First-principles data

With DFT-PBEsol, we obtain for tantalum arsenide in I4₁md, #109 ((001)-plane biaxial strain: -1%) an atomic volume of 16.9 A^3/atom.